reactant complex of the gas-phase silylation Cu(iPr-amd) + Si2Cl6 → Cu(SiCl3) + SiCl3N(C(CH3)(NCH(CH3)2))(CH(CH3)2), singlet; iPr-amd: N,N'-diisopropylacetamidinate by ωB97X-D3(BJ) → entropy at 298 K and 1 bar relative to the separated reactants -206.1 J/(mol K), Cu-Cl distance (shorter additional bond between the two reactants) 2.25 Å, Cu-Cl Mayer bond order (shorter additional bond between the two reactants) 0.52, Cu-Cl distance (longer additional bond between the two reactants) 2.51 Å, Cu-Cl Mayer bond order (longer additional bond between the two reactants) 0.26, total Hirshfeld charge on the first reactant's atoms 0.35 e